{"formula": "NaAgNb2O6", "sg": "R3", "xc": "mBJ", "remark": "doubtful", "direction-averaged hole mass mh (harmonic mean) [m_0]": 2.750}
{"formula": "Na3Cl2I", "sg": "P-3m1, trigonal", "xc": "MS2", "direction-averaged hole mass mh (harmonic mean) [m_0]": 0.830}
{"formula": "InGaO3", "sg": "R32", "xc": "DFT (PBEsol)", "remark": "doubtful", "direction-averaged hole mass mh (harmonic mean) [m_0]": 2.027}
{"formula": "Pb2HfSnO6", "sg": "P4/mmm", "xc": "DFT (PBE)", "remark": "doubtful", "direction-averaged hole mass mh (harmonic mean) [m_0]": 1.562}
{"formula": "ordered Ti0.5Zr0.5O2", "sg": "R-3m, rhombohedral", "case": "P = 6 GPa", "xc": "DFT (PBE)", "direction-averaged hole mass mh (harmonic mean) [m_0]": 0.647}
{"formula": "Y2OSe2", "sg": "Pnma", "xc": "DFT (PBEsol)", "direction-averaged hole mass mh (harmonic mean) [m_0]": 0.643}
{"formula": "TiSiC2", "sg": "R3m", "xc": "DFT-LDA", "direction-averaged hole mass mh (harmonic mean) [m_0]": 1.378}
{"formula": "Pb2TiSnO6", "sg": "I4mm, tetragonal", "case": "-0.8% biaxial strain parallel to (001)", "xc": "DFT (PBEsol)", "direction-averaged hole mass mh (harmonic mean) [m_0]": 0.587, "strain energy per atom [meV/atom]": 1.413, "avg. in-plane stress (+ = tension) [GPa]": -2.051}
{"formula": "ordered GaTe0.25Se0.5S0.25", "sg": "Cm, monoclinic", "xc": "DFT (PBEsol)", "direction-averaged hole mass mh (harmonic mean) [m_0]": 0.280}
{"formula": "ordered Cd0.2Zn0.8S", "sg": "R3m, rhombohedral", "case": "(10-10)-plane biaxial strain: +2.4%, cell clamped out of plane", "xc": "DFT (PBE)", "direction-averaged hole mass mh (harmonic mean) [m_0]": 0.550, "strain energy per atom [meV/atom]": 12.97, "avg. in-plane stress (+ = tension) [GPa]": 3.812}
{"formula": "RbK5Cl6", "sg": "C2/m, monoclinic", "case": "(100)-plane biaxial strain: +2.25%, cell clamped out of plane", "xc": "DFT (PBEsol)", "direction-averaged hole mass mh (harmonic mean) [m_0]": 1.671, "strain energy per atom [meV/atom]": 3.314, "avg. in-plane stress (+ = tension) [GPa]": 0.818}
{"formula": "ordered Ba0.5Sr0.5ZrO3", "sg": "Imm2, orthorhombic", "case": "-2% biaxial strain parallel to (010)", "xc": "revPBE", "remark": "doubtful", "direction-averaged hole mass mh (harmonic mean) [m_0]": 2.342}